Simulation summary

Formula & Case & Method & Remark & Result \\
\hline
the reaction Ti(N(CH3)2)Cl2* → Ti(N(CH3)2)Cl* + Cl* on Si-terminated C54-TiSi2(111) & - & RPBE//rev-vdW-DF2 & - & ETS − EIS, with the adsorbed reactant as initial state 0.39 eV \\
Nb(CH3)3Cl2* dissociation to Nb(CH3)2Cl2* + CH3* on NbSi2(10-12)-Si & - & optB88-vdW//rev-vdW-DF2 & the same calculation in rev-vdW-DF2 missed its lab check & ETS − EIS, with the adsorbed reactant as initial state 0.16 eV; energy of the activated complex relative to the reactant in the gas phase -1.40 eV \\
the reaction cyclo[CH2CH2CHCHCH]* → CpH* + H* on Ir(211) & - & optB88-vdW//rev-vdW-DF2 & the same calculation in rev-vdW-DF2 missed its lab check & ETS − EIS, with the adsorbed reactant as initial state 0.24 eV \\
elementary step CH3CH2C(O)CHCHCHC* + * → CH3CH2C(O)CHCCHC* + H* on Ru(0001) & - & r2SCAN+rVV10//rev-vdW-DF2 & the same calculation in rev-vdW-DF2 missed its lab check & ETS − EIS, with the adsorbed reactant as initial state 0.39 eV \\
CH2CHCH* → CHCHCH* + H* on the Si-terminated CoSi2(111) surface & - & r2SCAN+rVV10//rev-vdW-DF2 & the same calculation in rev-vdW-DF2 missed its lab check & ETS − EIS, with the adsorbed reactant as initial state 0.53 eV \\
C2H5* → CH3* + CH2* on Ni(111) & - & rev-vdW-DF2 & this method missed its lab check & ETS − EIS, with the adsorbed reactant as initial state 0.95 eV \\
cyclo[C(CH2CH3)(SiI3)CHCHCHCH]* → EtCp* + SiI3* on Si-terminated NiSi2(111) & - & RPBE//rev-vdW-DF2 & the reactant is unbound in this method, so this means little & ETS − EIS, with the adsorbed reactant as initial state 0.77 eV \\
reaction HfI* → Hf* + I* on Si-terminated HfSi(210) (axes b < c < a) & - & rev-vdW-DF2 & this method missed its lab check; the top lies below the separated reactants or products & ETS − EIS, with the adsorbed reactant as initial state 0.85 eV \\
surface reaction Rh(CH2CHCH2)3_ads → Rh(CH2CHCH2)2_ads + CH2CHCH2_ads on Rh(111) with an O precoverage of 10.2 × 10¹⁴ atoms/cm² & 1.57 nm² cell & RPBE//rev-vdW-DF2 & the path may rise further; only an estimate, as no saddle converged; the reactant is unbound in this method, so this means little & ETS − EIS, with the adsorbed reactant as initial state 0.12 eV \\
IrHF5(a) → IrF5(a) + H(a) on IrAl(110)-Al/Ir & - & r2SCAN+rVV10//rev-vdW-DF2 & the same calculation in rev-vdW-DF2 missed its lab check & ETS − EIS, with the adsorbed reactant as initial state 0.03 eV \\
CHNH2(ads) → NH2(ads) + CH(ads) on mixed-terminated (Al/Rh) RhAl(110) & - & r2SCAN+rVV10//rev-vdW-DF2 & the same calculation in rev-vdW-DF2 missed its lab check & ETS − EIS, with the adsorbed reactant as initial state 1.01 eV \\
CH3NC* → CH2NC* + H* step on ruthenium/silicon-terminated CsCl-type RuSi(110) & - & rev-vdW-DF2 & this method missed its lab check & ETS − EIS, with the adsorbed reactant as initial state 1.30 eV \\